Calculated properties

hydroxylated m-HfO2(-111) surface (OH coverage: 2.3 nm⁻² terminal, 2.3 nm⁻² bridging), band of the O-H stretch of hydrogen-bonded OH bonded to two Hf (one mode per cell) at the reacting site after the step O-H* + O-HfCl3* → (O)2HfCl2* + HCl (earlier: HfCl4 binds at O-H and loses Cl as HCl), 1.3 nm² cell by r²SCAN+rVV10 (remark: such values missed their lab check in r2SCAN+rVV10; the product may have lower forms) → harm. freq. 3127 1/cm, harmonic vibrational frequency upon H-to-D isotopic substitution 2281 1/cm
O-vacancy defect near the interface of an amorphous HfO2 film on amorphous InGaZnO4, 0.1 Å into the amorphous InGaZnO4 from interface 2, total charge +1, reaction: H in the O vacancy → the vacancy + H on a nearby anion by HISS (remark: one path at one site in one model; the products have a lower arrangement; not checked against measurements) → back-reaction barrier, E_b,rev 0.42 eV, energy difference between final and initial states, E_f − E_i 1.01 eV